First-principles data

Calculations on ScAlCl6 (C2, No. 5) (in the YAlCl6 lattice) with rVV10 yield a lowest optical phonon at the zone centre (negative if imaginary) of 81.54 cm⁻¹.